DFT results

Cu (Fm$\bar{3}$m), atomic nitrogen adsorbed on the (111) surface, N in a mid-terrace hcp site on unreconstructed vicinal (332), coordinated to 3 terrace Cu, close-packed B-type steps (triangular microfacet), terrace width 11.7 Å, one N per 7.6 Å of step
functional: DFT (PBEsol)
remark: not checked against measurements
relative energy ΔE with respect to the most favorable terrace site: 0.09 eV

non-crystalline In–Ga–Zn oxide with [In]:[Ga]:[Zn] = 2:1:1, Ga atom (bonded to 4 O; 3.51 Å from the defect) at interstitial H (charge +1; as a hydroxyl; nearest metals Zn at 2.5 Å, In at 2.7 Å, In at 2.8 Å, In at 3.2 Å and In at 3.2 Å)
functional: r2SCAN meta-GGA
remark: not checked against measurements; a learned potential made the glass; without the cell's charged background, about 0.2 eV higher per unit of positive charge; with the core hole its sign may differ
ΔE$_{B}$(Ga 1s, initial state) with respect to the pristine-film Ga average: -0.07 eV
initial-state Ga 1s core-level binding energy shift relative to the same atom in the defect-free structure: 0.07 eV

SiCl$_{4}$/H(1 ML, fcc)/Ru(0001), non-dissociative adsorption, θ = 0.99 nm⁻²
functional: r²SCAN+rVV10
net charge of the adsorbed species by Bader partitioning: -0.01 e
change in surface work function due to the adsorbate: -0.10 eV

SiBr$_{3}$ on Si-terminated tetragonal MoSi$_{2}$(112)
functional: optB88-vdW//rev-vdW-DF2
remark: the same calculation in rev-vdW-DF2 missed its lab check
formation energy (gas-phase references: HBr, SiH$_{4}$, H$_{2}$): -3.74 eV

atomic P adlayer on Pt(111), lateral cell area: 1.29 nm²
functional: rev-vdW-DF2
mean reaction energy per adsorbate for forming the adlayer from PH$_{3}$(g) and H$_{2}$(g), at 0.8 nm⁻²: -2.35 eV
mean reaction energy per adsorbate for forming the adlayer from PH$_{3}$(g) and H$_{2}$(g), at 2.3 nm⁻²: -2.23 eV
mean reaction energy per adsorbate for forming the adlayer from PH$_{3}$(g) and H$_{2}$(g), at 4.7 nm⁻²: -2.11 eV
mean reaction energy per adsorbate for forming the adlayer from PH$_{3}$(g) and H$_{2}$(g), at 5.4 nm⁻²: -2.00 eV
mean reaction energy per adsorbate for forming the adlayer from PH$_{3}$(g) and H$_{2}$(g), at 6.2 nm⁻²: -1.87 eV
mean reaction energy per adsorbate for forming the adlayer from PH$_{3}$(g) and H$_{2}$(g), at 7.0 nm⁻²: -1.75 eV

charge-compensated Mg-doped tetragonal HfO$_{2}$ (P42/nmc) with Mg on 3.12% of cation sites and vacancies on 1.56% of O sites, lattice-matched to the polar phase's (111) plane under -1% biaxial strain, own minimum-energy orientation, cation disorder from a single Hf$_{31}$MgO$_{63}$ SQS
functional: r2SCAN meta-GGA
remark: the same calculation in r2SCAN+rVV10 missed its lab check; the tetragonal cell is distorted, and is tetragonal only on average
average clamped static dielectric constant: 34.6
static permittivity normal to the film at fixed strain, with its fourfold axis at about 55° to the film's normal: 30.1
lowest principal static κ at fixed strain: 19.9
intermediate principal static κ at fixed strain: 34.9
largest eigenvalue of the static dielectric tensor at fixed strain: 49.0

Cl-passivated Si(001)-(2×1) with −3.0% biaxial in-plane strain, reaction SiCl2(g) + Cl* → SiCl3* (insertion in a surface bond) at a surface Si atom, lateral cell area of 2.22 nm²
functional: transition-state theory on RPBE//r²SCAN+rVV10
remark: not checked against measurements
log10(rate/s⁻¹) per free site from the gas at 1 Torr, 400 °C: -8.0
log10(rate/s⁻¹) per free site from the gas at 1 Torr, 600 °C: -5.9
log10(rate/s⁻¹) per free site from the gas at 1 Torr, 800 °C: -4.5
log10(rate/s⁻¹) per free site from the gas at 1 Torr, 1000 °C: -3.5

an O vacancy with added Cl near the interface of orthorhombic Hf0.5Zr0.5O2(100) on amorphous SiO2, 0.3 Å into the orthorhombic Hf0.5Zr0.5O2 from interface 1
functional: HSE06 hybrid DFT
remark: one site in one model; includes a wider rearrangement of the stack; not checked against measurements
passivation reaction energy (negative if exothermic) exchanging atoms with Cl2 molecules (Fermi level at mid-gap of orthorhombic Hf0.5Zr0.5O2): -0.69 eV
passivation reaction energy (negative if exothermic) from HCl, releasing 1/2 H2 (Fermi level at mid-gap of orthorhombic Hf0.5Zr0.5O2): 0.29 eV

*CH$_{3}$C → *CH$_{2}$C + *H on Mo$_{5}$Si$_{3}$(110) (Si-terminated)
functional: rev-vdW-DF2
remark: not checked against measurements
Δ$_{r}$E for separately adsorbed species: 0.05 eV

isolated slab with 6 metal-atom layers built from bulk ferroelectric Pca21 Hf$_{0.5}$Zr$_{0.5}$O$_{2}$ in the (100) orientation, polar axis c, Hf and Zr in alternate planes, 1×2 cell, bare, doped with 2 N for O and 1 O vacancy per 51 Å² cell, dopants in the middle layers
functional: r²SCAN on r²SCAN+rVV10 geometries
remark: not checked against measurements; the doped film is only metastable
nitrogen incorporation energy with uptake of NH$_{3}$ and release of H$_{2}$O: 3.282 eV per N

amorphous InGaZnO4 of low density (5.24 g/cm³), O atom (bonded to 2 Ga and 1 Zn at 1.85 to 1.99 Å), defect-free, quenched sample 8
functional: r²SCAN with semicore states
remark: such values missed their lab check; a learned potential made the glass
¹⁷O quadrupole coupling C_Q (eQV_zz/h): 3.97 MHz

gas-phase electron-impact dissociative ionization e + WF$_{5}$ → WF$_{4}$⁺ + F + 2e
functional: PBE0-D3(BJ)//ωB97X-D3(BJ)
remark: not checked against measurements
thermochemical reaction threshold ΔE(0 K): 13.50 eV

first intermediate in the aqueous cleavage of the Si-O bond of SiF3-OGe(OH)3 (a cluster model of SiGe's oxide) by acid hydrolysis with H3O⁺, 3 further explicit waters, etchant at 1 mol/L, associative path; at this point: adduct
functional: ωB97M-V/SMD//B3LYP-D4
Wiberg bond order between the central Si and the leaving O: 0.72
intrinsic atomic orbital (IAO) charge on the Si center: 2.04 e
IAO-derived partial atomic charge on the O being displaced: -0.98 e

gaseous Fe(CO)3, name: tricarbonyliron
functional: PBE0-D3(BJ)//ωB97X-D3(BJ)
remark: not checked against measurements; the double hybrid and the other functionals disagree
vertical electron affinity: 1.06 eV

shorted FeCAP made of (001)-oriented Pca21 Hf$_{0.5}$Zr$_{0.5}$O$_{2}$ and W(110) electrodes, 8 cation planes thick, ordered alloy, bcc W strained to fit the film, abrupt single-domain model, polarization counted from cubic fluorite, with Y in place of all the outermost cations and 1/2 O removed for each outermost cation at its top interface
functional: LDA on r²SCAN+rVV10 geometries
remark: not checked against measurements; such voltages were far off in lab checks, mostly with the wrong sign
built-in bias V$_{bi}$ (TE minus BE electron barrier, D = 0): 0.12 V

bilayer of α-In2Se3-type Ga2S3 (fourfold side down) in AbBcA CaAbC stacking, stacking listed bottom to top, anions in uppercase
functional: r²SCAN+rVV10
interlayer separation measured between the facing planes of atoms: 3.184 Å
interlayer shear mode (SM) frequency for rigid layers: 15.3 cm-1
layer-breathing mode (LBM) frequency for rigid layers: 29.3 cm-1